Simulation summary

With DFT-PBEsol, we obtain for a (0 0 1)-oriented surface of AgO4I (I4_1/a, #88) (slab thickness = 5.8 Å) a mean nearest-neighbour distance of 1.885 Å, a z_max − z_min of the slab's atomic positions of 4.903 Å and a minimum interatomic distance of 1.791 Å.